DFT results

According to r2SCAN+rVV10, cubic CeO2(110) on orthorhombic La3TaO7(001), coincidence cell 2 has a work of separation of 2.47 J m-2, a shortest film–substrate distance of 2.08 angstrom and an interface dipole of -1.02 eV.